amorphous InGaO_x (In/Ga = 3/1), In atom (bonded to 5 O and 1 H; to 5 O without the defect; 2.07 Å from the defect) at interstitial H (charge -1; as H on metal; nearest metals In at 2.0 Å, In at 2.1 Å, In at 2.1 Å, In at 2.4 Å and In at 4.0 Å) by HSE06 on r2SCAN geometries (remark: such values missed their lab check, which had only other elements; a learned potential made the glass; usually not the lowest form at this charge) => quadrupole coupling C_Q of ¹¹⁵In -263 MHz
amorphous In-Ga oxide (In:Ga = 2:1), 108 O atoms, defect-free, quenched sample 4 by r2SCAN (remark: not checked against measurements; a learned potential made the glass) => standard deviation over atoms of the initial-state O 1s shift 0.33 eV, lowest initial-state O 1s binding-energy shift (relative to their mean) -0.67 eV, highest initial-state O 1s binding-energy shift (relative to their mean) 0.60 eV
Mg on W's site in amorphous WSi2, mean over sites by PBEsol on r2SCAN geometries (remark: not checked against measurements; a learned potential made the glass; other atoms move most in some hops; sites were chosen for an easy hop of the host's atom) => barrier to hop into a neighbouring W vacancy 0.70 eV
the reaction Pt(CH3)2(CO)2* + O* → Pt(CH3)2(CO)* + CO2* on Pt(111) by harmonic transition-state theory on RPBE//rev-vdW-DF2 => log10 of the forward rate constant in s⁻¹ (200 °C, per site at unit coverages) 1.2, log10 of the forward rate constant in s⁻¹ (300 °C, per site at unit coverages) 3.3, log10 of the forward rate constant in s⁻¹ (400 °C, per site at unit coverages) 4.7, log10 of the backward rate constant in s⁻¹ (300 °C, per site at unit coverages) -8.3
HCHO(ads) → HCO(ads) + H(ads) on Ti5Si3(0001) with mixed Si/Ti termination by harmonic transition-state theory on r2SCAN+rVV10//rev-vdW-DF2 (remark: the same calculation in rev-vdW-DF2 missed its lab check on barriers; run without spin, with rev-vdW-DF2's change with spin added; the program warned about an electronic state) => log10 of the forward rate constant in s⁻¹ (200 °C) 4.8, log10 of the forward rate constant in s⁻¹ (300 °C) 6.3, log10 of the forward rate constant in s⁻¹ (400 °C) 7.3, log10 of the backward rate constant in s⁻¹ (300 °C, per site at unit coverages) -5.4, log10 of the reaction probability per collision from the gas (300 °C) 0.0
H out-diffusion at the Mo(111) surface, weakest-bound of 5 H adatoms per supercell (9.7 atoms/nm²), from its preferred site 2.15 to 4.3 Å below the surface to its preferred subsurface site in the top 2.15 Å, others still adsorbed by rev-vdW-DF2 (remark: not checked against measurements) => overall barrier (without zero-point energy) 0.17 eV, zero-point correction to the barrier -0.04 eV, rate prefactor (300 °C) 1.1e+13 s⁻¹
monoclinic zirconium oxide, Rh substituting for Zr (Rh(Zr)), charge 0, spin 1/2, about C1 symmetry, nucleus: Zr with 7 O at 2.06 to 2.28 Å, 3.41 Å from the atom with the most spin by DD-PBE0 on HSE06 geometries (remark: not checked against measurements) => quadrupole coupling eQVzz/h of ⁹¹Zr -22.5 MHz
sinoite (disilicon dinitride oxide), complex of P substituting for Si and P substituting for Si (P(Si)–P(Si)), charge +1, spin 1/2, about C1 symmetry, nucleus: P with 3 N at 1.66 to 1.67 Å, part of the defect and with the most spin by PBEsol on HSE06 geometries (remark: this charge is never the stable one; the isotropic part lacks core polarization; in a test radical the isotropic part was over 25% off the all-electron value) => isotropic ³¹P hyperfine coupling a 3310 MHz, axial ³¹P hyperfine coupling b (A∥ = a + 2b) 153 MHz
orthorhombic-phase (100) Hf0.5Zr0.5O2 on top of a-SiO2, Zr atom (bonded to 1 H at 2.02 Å and 6 O at 2.15 to 2.33 Å; bonded to the added H; 1.5 Å into the orthorhombic Hf0.5Zr0.5O2 from the interface) at an O vacancy with added H (charge 0; spin moment 1 μB; 0.7 Å into the orthorhombic Hf0.5Zr0.5O2 from the interface) in a stack by r2SCAN ΔSCF on HSE06 geometries (remark: atoms' shifts narrowly missed their lab check; one small model of the interface; the alloy is an ordered stand-in; the mean of any spin-split line) => core-level Zr 3d binding-energy shift (relative to the mean line inside the orthorhombic Hf0.5Zr0.5O2 without the defect) -1.69 eV
α-cristobalite SiO2 (101) with silanol number αOH = 4.9 nm⁻² (single silanols), C atom (bonded to 3 H and C; one of 2 alike) of intact adsorbed GaMe2(OiPr), coverage = 0.61/nm2 by PBEsol ΔSCF on r2SCAN+rVV10 geometries (remark: its lab check passed, but had no case like this) => core-level C 1s binding energy (from the vacuum level of the adsorbate-free surface, calibrated to one measured line) 290.08 eV
aqueous cleavage of the Si-O bond of Si(OH)3-OB(OH)3⁻ (a cluster model of borosilicate glass) by H3PO4 with H3O⁺, 3 explicit H2O added, c(etchant) = 1 mol/L, etchant parts already associated, a second alternative to the lowest path, associative by PBE0-D3(BJ)/SMD//B3LYP-D4 (remark: this method missed its lab check) => Gibbs energy barrier at 25 °C (largest rise from the reactants or any minimum reached first) 58.6 kJ/mol
cadmium(II) telluride, Au substituting for Cd (Au(Cd)), μ_tot(q = 0) = 1 μB, μ_tot(q = -1) = 0 μB by r2SCAN (remark: such energies were too low in their lab check) => vertical emission energy if radiative (electron capture at charge 0) 0.80 eV, vertical photoionization energy (electron release from charge -1) 1.00 eV, vertical emission energy if radiative (hole capture at charge -1) 0.18 eV, vertical photoionization energy (hole release from charge 0) 0.37 eV
gaseous Ta(NMe2), name: (dimethylamido)tantalum by G0W0@ωB97X-D3(BJ)//ωB97X-D3(BJ) (remark: not checked against measurements) => binding energy of occupied level 13 (counted from the highest, with levels of like energy grouped) 23.1 eV, binding energy of occupied level 14 (counted from the highest, with levels of like energy grouped) 27.5 eV
germanium, complex of a N substitutional and an As substitutional (N(Ge)–As(Ge)), ground-state structure at each charge state q by r2SCAN => lowest principal value of the elastic dipole (positive if it expands the crystal) (charge 0) -15.1 eV, middle principal value of the elastic dipole (positive if it expands the crystal) (charge 0) -15.1 eV, highest principal value of the elastic dipole (positive if it expands the crystal) (charge 0) 5.6 eV
grain boundary diffusion of Cu along the Σ5 (210)[001] symmetric tilt grain boundary in fcc Rh by PBEsol (remark: the same calculation in r2SCAN missed its lab check) => segregation energy from its most stable site in bulk Rh (negative if bound) -0.26 eV
amorphous Ga-Zn oxide (Ga:Zn = 5:1), O atom (bonded to 3 Ga at 1.87 to 1.91 Å), defect-free, quenched sample 4 by r2SCAN with semicore states (remark: such values missed their lab check; a learned potential made the glass) => quadrupole coupling C_Q of ¹⁷O 5.67 MHz